DFT results

Formula & Symmetry & Functional & Formation energy [eV/atom] \\
\hline
Tl3ErSb2S6 & C2/m & r²SCAN+rVV10 & -0.83 \\
NdCuSn & #186 & DFT (r2SCAN) & -0.66 \\